DFT results

DFT-HSE06 run on CsRbNa2Cd2O4 (Cm) (remark: doubtful: it includes the strain energy of another functional's geometry) finished: excess enthalpy over a mechanical mixture of C2/m CsNaCdO2 and C2/m RbNaCdO2 = 1.836 meV atom⁻¹